Computed values

NbHfN₂ (space group Imma), at 5 GPa by PET-OMat-S (machine-learned potential) => volume 11.2 Å³/atom